MgZn2PAs (P3m1) was studied in PET-MAD-S 1.6 (machine-learned potential), where its single-crystal elastic constant C44 equals 20.62 GPa.
RuCuAl2 (Cmme, No. 67) (+2.4% uniaxial strain along [100], other dimensions held) was studied in r2SCAN, where its D(E) averaged from about 0.2 eV below to about 0.2 eV above EF equals 0.492 states/eV per atom, its strain energy per atom equals 8.185 meV atom⁻¹ and its uniaxial tensile stress (negative in compression) equals 7.966 GPa.
Within PBE, Pt10AuAlP2 (Pmmm, No. 47) (+0.75% biaxial strain in the (001) plane) is found to have a strain energy per atom of 1.059 meV atom⁻¹ and a direction-averaged in-plane stress σip (positive for tension) of 1.321 GPa.
10H-ZnS (-1.6% biaxial strain in the (0001) plane) was studied in r2SCAN, where its lattice parameter a equals 3.748 Å, its c lattice constant equals 31.43 Å, its mass per unit volume equals 4.232 g cm⁻³, its average nearest-neighbour interatomic distance equals 2.313 Å, its d_min(S–first shell) equals 2.312 Å and its maximum distance from S to its first-shell neighbors equals 2.330 Å. As measured, unstrained ZnS (wurtzite 10H, P63mc) has a = 3.824, c = 31.2 Å. As measured, unstrained ZnS (wurtzite, P63mc) has a density of 4.09 g/cm³ (natural mineral).
Within r2SCAN+D3(BJ)-ATM, Sr2CdWO6 (Imm2, No. 44) (remark: doubtful) is found to have a hole conductivity effective mass (directional harmonic mean) of 0.653 m₀.
SrHfS3 (P4mm, No. 99) was studied in AM05 (remark: doubtful), where its hole conductivity effective mass (directional harmonic mean) equals 0.775 m₀.
Within GFN1-xTB (tight binding), Ge5Si3 (P3m1) (+0.5% uniaxial strain along [11-20]) is found to have a strain energy per atom of 0.191 meV atom⁻¹ and a uniaxial tensile stress (negative in compression) of 0.512 GPa.
Within PET-OMat-S (machine-learned potential), ScBi2FeO6 (R3) is found to have a volume of 13.5 Å^3/atom.